Calculated properties

Task: estimate the rev-vdW-DF2 result for the reaction TaI5* → TaI4* + I* on Si-terminated TaSi2(10-12) precovered with 6.5 CH3 per nm² (1.53 nm² cell) (remark: the surface itself rearranges).
Answer: length of the breaking Ta-I bond in the transition state 3.81 Å, abs(ν_imag) at the TS, rigid slab 10 cm^-1, net Bader charge of the adsorbate at the transition state -0.54 e and E_ZPE(TS) − E_ZPE(IS) 0.00 eV